First-principles data

polar orthorhombic (Pca21) ZrO<sub>2</sub> with Y on 12.5% of the cation sites and F on 6.25% of the anion sites, stress-free, one quasi-random Zr28Y4O60F4 cell, uniform polarization reversal through the tetragonal structure by r²SCAN+rVV10 (remark: this method missed its lab check; the tetragonal structure is distorted; real films switch at far lower fields) => intrinsic coercive field from the path's steepest slope (forward) 13.3 MV/cm, intrinsic coercive field from the path's steepest slope (backward) 8.7 MV/cm
amorphous 2:2:1 indium-gallium-zinc oxide, O atom (bonded to 2 In and 1 Ga; 3.47 Å from the defect) at interstitial H (charge -1; as H on metal; nearest metals In at 1.7 Å, In at 3.1 Å, In at 3.2 Å, Ga at 3.4 Å and Ga at 3.5 Å) by r2SCAN (remark: such values missed their lab check; a learned potential made the glass; usually not the lowest form at this charge; includes a lasting rearrangement of the glass) => quadrupole coupling C_Q of ¹⁷O 5.24 MHz, field-gradient asymmetry η 0.67
(0001) surface of ruthenium with a quarter monolayer of oxygen in a (2×2) array of hcp hollows, following uptake of 15.9 chlorine atoms per square nanometer, 1.01 nm² cell by r²SCAN+rVV10 (remark: a rebuilt layer, which a real surface needn't reach; from a provisional projection) => mean ICOHP of the intact back bonds to O, Ru before the modification (surface Ru bonded to 1 Cl of the added atoms) -1.69 eV, mean ICOHP of the intact back bonds to O, Ru after the modification (surface Ru bonded to 1 Cl of the added atoms) -1.75 eV
gaseous SrCl2⁺, doublet, cation of: strontium dichloride by ωB97X-D3(BJ) => Hirshfeld charge on the Sr atom 1.22 e, Hirshfeld charge on each Cl atom -0.11 e, Hirshfeld spin population on the Sr atom 0.01, Hirshfeld spin population on each Cl atom 0.50
amorphous Al<sub>2</sub>O<sub>3</sub> with 7.2 OH/nm², Mo(CO)6 adsorbed on a full inhibitor layer of butanoic acid (bound by nPrCOOH + OH* → C4H7O2* + H2O; 4.5 per nm²), less one molecule per cell,, 1.11 nm² cell by transition-state theory on r²SCAN+rVV10 (remark: not checked against measurements; one patch of a glass that a learned potential made; the reference layer relaxed to a lower form; the slab has a lower form; with estimated vibrations) => Arrhenius activation energy of molecular desorption (250 °C) 0.78 eV, log10 of the prefactor of molecular desorption in s⁻¹ (250 °C) 16.4, log10 of the rate constant of molecular desorption in s⁻¹ (150 °C) 7.1, log10 of the rate constant of molecular desorption in s⁻¹ (250 °C) 8.9, log10 of the rate constant of molecular desorption in s⁻¹ (350 °C) 10.1
bare Si(100), with buckled dimers (p(2×2)), one impact of a neutral 50 eV Ar atom, incident along the normal, on a line that passes 1.79 Å from Si at the top and 0.84 Å from Si 1.4 Å below the top, slab at 0 K, depths below the host's highest atom, negative above it by r²SCAN molecular dynamics (remark: one trajectory, not a mean) => depth of the projectile (at 0.8 fs) -3.32 Å, depth of the projectile (at 5 fs) -2.67 Å, depth of the projectile (at 9.2 fs) -2.02 Å, depth of the projectile (at 13.4 fs) -1.37 Å, depth of the projectile (at 17.8 fs) -0.72 Å, depth of the projectile (at 22.3 fs) -0.08 Å
the aqueous cleavage of the Si-Cl bond of Si(SiH3)3-Cl (a cluster model of silicon after a halogen's etch) by HF2⁻, 3 further explicit waters, etchant at 1 mol/L, direct path with no adduct by r²SCAN-D4/SMD//B3LYP-D4 (remark: this method missed its lab check) => Gibbs energy of the reactant complex relative to the separated reactants (25 °C) 22.4 kJ/mol, Gibbs energy of the product complex relative to the separated reactants (25 °C) -21.2 kJ/mol
Co(0001) with adsorbed C2 by rev-vdW-DF2 => shortest bond from adsorbate C to surface Co 1.87 Å, C-C bond length within the adsorbate 1.34 Å
bare C54-phase TiSi<sub>2</sub>(001), reaction Ru(acac)2(CO)2 → Ru(acac)2(CO)* + CO* (with further changes of bonds; Ru(acac)2(CO)2 = bis(acetylacetonato)dicarbonylruthenium), 1.57 nm² cell by optB88-vdW//r²SCAN+rVV10 (remark: r2SCAN+rVV10 missed its lab check on barriers; a lower path may exist; the slab has a lower form) => transition-state energy (relative to the separated reactants) -2.02 eV
the gas-phase ion-pair formation e⁻ + NbOF3 → NbOF2⁺ + F⁻ + e⁻ by r²SCAN-D4//ωB97X-D3(BJ) (remark: not checked against measurements) => thermochemical threshold energy at 0 K 11.74 eV
isolated neutral Rh–Xe diatomic system, lowest electronic state found, head-on collision, by centre-of-mass energy by scalar-relativistic MP2 (remark: not checked against measurements) => distance of closest approach (at 1 eV) 2.061 Å, distance of closest approach (at 3 eV) 1.939 Å, distance of closest approach (at 10 eV) 1.736 Å, distance of closest approach (at 30 eV) 1.499 Å, distance of closest approach (at 100 eV) 1.228 Å, distance of closest approach (at 300 eV) 0.981 Å
gaseous GaClI, name: chloroiodogallium by ωB97X-D3(BJ) => Hirshfeld charge on the Ga atom 0.34 e, Hirshfeld charge on the Cl atom -0.22 e, Hirshfeld charge on the I atom -0.12 e, Hirshfeld spin population on the Ga atom 0.63, Hirshfeld spin population on the Cl atom 0.13, Hirshfeld spin population on the I atom 0.24
the reaction SiH2(CH3)2* → SiH(CH3)2* + H* on Mo(110) by harmonic transition-state theory on RPBE//rev-vdW-DF2 (remark: it probably has a faster way to split) => log10 of the forward rate constant in s⁻¹ (200 °C) 12.7, log10 of the forward rate constant in s⁻¹ (300 °C) 12.7, log10 of the forward rate constant in s⁻¹ (400 °C) 12.7, log10 of the backward rate constant in s⁻¹ (300 °C, per site at unit coverages) 10.4, log10 of the reaction probability per collision from the gas (300 °C) 0.0
amorphous 4:2:3 indium-gallium-zinc oxide, O atom (bonded to 2 In and 2 Ga; 3.03 Å from the defect) at an O vacancy holding one H (charge -1; as H on metal; the missing O was bonded to 2 In and 1 Ga; nearest metals Ga at 1.7 Å, In at 2.1 Å, Zn at 2.7 Å, In at 3.4 Å and Zn at 3.5 Å) by r2SCAN (remark: such values missed their lab check; a learned potential made the glass; it may ionize in a larger cell; metals trap two of the electrons, and in HSE06 such forms are almost never as stable as charge +1; includes a lasting rearrangement of the glass) => quadrupole coupling C_Q of ¹⁷O 4.48 MHz, field-gradient asymmetry η 0.39
the aqueous cleavage of the Ge-Ge bond of GeH(GeH3)2-GeH3 (a cluster model of germanium) by water, 3 further explicit waters, in pure water, direct path with no adduct by B3LYP-D4/C-PCM (remark: this method missed its lab check; rough, as its top isn't a saddle; ωB97M-V's barriers for Ge and SiGe are far above those from measured etch rates) => Gibbs energy rise at 25 °C (between the two points that set ωB97M-V's barrier) 184.0 kJ/mol
isolated neutral As–La diatomic system, lowest electronic state found, the interaction energy over the bare nuclei's repulsion by scalar-relativistic r²SCAN (remark: not checked against measurements; r2SCAN's free La atom has a configuration that isn't the lowest in CCSD(T)) => screening function (1.8 Å apart) 0.000371, screening function (2 Å apart) -1.77e-05, screening function (2.2 Å apart) -0.000226